Calculated properties

Q: What does r2SCAN+rVV10 give for the (110) surface of Er2CuAl (P4/mmm)?
A: The specific surface energy is 1.42 J m⁻².

Q: What does r2SCAN+rVV10 give for elpasolite Cs2KGaF6?
A: The atomic volume is 17.6 Å3/atom.

Task: estimate the r2SCAN+rVV10 result for the (102) surface of ErAsTe (Pnma) (remark: may be polar).
Answer: specific surface energy 0.92 J m⁻²

Q: What does the study of a defect (r2SCAN, against HSE06's band edges) give for the Li_i defect in Ag2GeO3 (No. 19)?
A: The E_f(defect) at E_F = (E_V + E_C)/2 for the most favorable chemical potentials is 1.02 eV and the midgap interstitial formation energy E_form relative to the elemental phase is -2.45 eV.

Q: What does HSE06 give for Bi2Mg4O9 (No. 158)?
A: The heat of formation is -1.83 eV per atom.

Q: What does r2SCAN+rVV10 give for Y3ZrO (Pm-3m)?
A: The highest magnetic moment on any atom is 1.20 Bohr magnetons, the volume magnetization μ_0M is 0.00 T, the absolute spin polarisation at the Fermi level is 0.00 % and the energy change from FM to the most stable non-FM ordering is -116 meV per magnetic atom.

Task: estimate the r2SCAN+rVV10 result for Ga2SiI8 (No. 12).
Answer: heat of formation -0.40 eV per atom

Q: What does r2SCAN give for CaAl2O(BO3)2 (No. 167)?
A: The electron polaron level depth (E_CBM − ε_pol) is 2.95 eV and the E_ST (electron) is 0.39 eV.

Task: estimate the r2SCAN+rVV10 result for TaTe4 (P4/ncc).
Answer: density 7.76 g/cm³, E_hull (compound itself excluded from the hull) -21 meV/atom, E_coh 3.97 eV per atom and DOS(E_F) 0.15 per eV per atom

Task: estimate the r2SCAN result for Cu2CdSiSe2S2 (C2).
Answer: hydrogenic donor binding energy 21.9 meV, orbit radius of a donor electron in the hydrogenic model 31.9 Å and ε_static (point-charge screening) 10.3

Task: estimate the r2SCAN+D4 result for YSe3 (No. 63).
Answer: atomic volume 23.2 Å3/atom

Q: What does r2SCAN+U give for Ba16Sc7ZrMo8O48 (No. 139) (remark: the magnetic order is undecided)?
A: The magnetic moment is 0.04 Bohr magnetons per atom.